[AM05] Au3Ag7Al [P3]: electronic DOS in a window of about ±0.4 eV centered on the Fermi energy = 0.281 states/eV per atom
[r2SCAN+SOC] CaV3Sb4 [Fmmm], W substituting for V (site 1 of 2), 1 in 12: electronic DOS in a window of about ±0.4 eV centered on the Fermi energy = 0.758 states/eV per atom
[DFT (PBEsol)] ZrTi₄NbN₆ [#156], neutral Zr-on-Ti antisite (site 1 of 4), 48-atom cell (remark: doubtful: the cells may differ in a second way, such as a distortion that only some of them made, so their differences needn't come from the stated change): electronic DOS in a window of about ±0.4 eV centered on the Fermi energy = 0.389 states/eV per atom
[DFT (PBEsol)] Sc₃Pt₂Au [#123]: electronic DOS in a window of about ±0.4 eV centered on the Fermi energy = 0.664 states/eV per atom
[DFT (r2SCAN)] FeCoNi₄ [#25], neutral Co vacancy, 36-atom cell: electronic DOS in a window of about ±0.4 eV centered on the Fermi energy = 0.841 states/eV per atom, spin polarization ratio near the Fermi energy = -66.66 %, M_tot per cell = 43.7 μB, largest local spin magnetic moment μ_spin = 3.099 μB
[SG4] Y₈SbAs₃Te₄ [#166], neutral Y interstitial, 32-atom cell: electronic DOS in a window of about ±0.4 eV centered on the Fermi energy = 0.479 states/eV per atom
[SG4] ZrRhPdAu [#47], substitutional Ag impurity at the Pd site, 1 in 8: electronic DOS in a window of about ±0.4 eV centered on the Fermi energy = 0.559 states/eV per atom
[DFT-LDA] YCo2Si2 [I4/mmm], neutral Co vacancy, 25-atom cell: electronic DOS in a window of about ±0.4 eV centered on the Fermi energy = 0.602 states/eV per atom
[v2-sregTM] Sr₃In₁₁ [#12]: electronic DOS in a window of about ±0.4 eV centered on the Fermi energy = 0.384 states/eV per atom
[DFT (PBEsol)] Ir₂AlInO₈ [#2]: electronic DOS in a window of about ±0.4 eV centered on the Fermi energy = 0.494 states/eV per atom, formation energy referenced to the P21/c phases of IrInO₄ and IrAlO₄ = 25.75 meV per atom
[hybrid DFT (HSE06)] SrY₂Al₉ [#166]: electronic DOS in a window of about ±0.4 eV centered on the Fermi energy = 0.361 states/eV per atom
[hybrid DFT (HSE06)] HfZr₃Sb₂P₂ [#8]: electronic DOS in a window of about ±0.4 eV centered on the Fermi energy = 0.240 states/eV per atom
[v2-sregTM] Pd₂InGa [#123], substitutional Cd impurity at the In site, 1 in 8: electronic DOS in a window of about ±0.4 eV centered on the Fermi energy = 0.343 states/eV per atom
[DFT (r2SCAN)] WPt₉Cu₂ [#123], substitutional Fe impurity at the Cu site, 1 in 8: electronic DOS in a window of about ±0.4 eV centered on the Fermi energy = 0.822 states/eV per atom, spin polarization ratio near the Fermi energy = -0.19 %, largest local spin magnetic moment μ_spin = 3.609 μB
[DFT (r2SCAN)] Mn₂IrN [#187], substitutional Fe impurity at the Mn site, 1 in 18: electronic DOS in a window of about ±0.4 eV centered on the Fermi energy = 1.001 states/eV per atom
[hybrid DFT (HSE06)] La₂ScRh₄Ge₃ [#21]: electronic DOS in a window of about ±0.4 eV centered on the Fermi energy = 0.439 states/eV per atom
[vdW-DF2] MnIn₂SnO₆ [#148] (remark: not the ground state): electronic DOS in a window of about ±0.4 eV centered on the Fermi energy = 0.163 states/eV per atom, spin polarization ratio near the Fermi energy = 94.16 %, largest local spin magnetic moment μ_spin = 4.429 μB
[SG4] Ca₂Mg₃Ir [#194]: electronic DOS in a window of about ±0.4 eV centered on the Fermi energy = 0.585 states/eV per atom
[DFT (PBEsol)] NiAu₄Cu₃Sn₄ [#47], neutral Sn interstitial, 24-atom cell: electronic DOS in a window of about ±0.4 eV centered on the Fermi energy = 0.374 states/eV per atom
[DFT (r2SCAN)] In₄NAs₃ [#38], substitutional Ge impurity at the As site (site 1 of 2), 1 in 12: electronic DOS in a window of about ±0.4 eV centered on the Fermi energy = 0.199 states/eV per atom
[r2SCAN+SOC] V₁₂Ga₃Sn [#47], neutral vanadium-on-Ga antisite (site 2 of 2), 32-atom cell: electronic DOS in a window of about ±0.4 eV centered on the Fermi energy = 1.211 states/eV per atom
[GAM] Sc2Pd4ZnIn [R-3m], Sn substituting for In, 1 in 4: electronic DOS in a window of about ±0.4 eV centered on the Fermi energy = 0.559 states/eV per atom
[rev-vdW-DF2] MoPt₂Si₃ [#26]: electronic DOS in a window of about ±0.4 eV centered on the Fermi energy = 0.218 states/eV per atom
[DFT (r2SCAN)] BaAlP₂O₈ [#164]: electronic DOS in a window of about ±0.4 eV centered on the Fermi energy = 0.500 states/eV per atom